DFT results

1. ZnTe, In incorporated on the Zn sublattice, 1 out of 16: DFT (PBE) lattice constant a 6.233 Å, mean distance from the doped site to its 4 nearest neighbours 2.940 Å, change in volume per atom 2.599 %
2. cubic CsPbCl₃: DFT (PBEsol) lattice constant a 5.616 Å, density 4.185 g/cm³, mean distance to the nearest neighbour 3.041 Å, mean distance from Pb to its 6 nearest neighbours 2.808 Å [experimental value: a = 5.599 Å (cubic perovskite, above 47 C), density = 4.168 g/cm³ (cubic perovskite, 323 K, X-ray density)]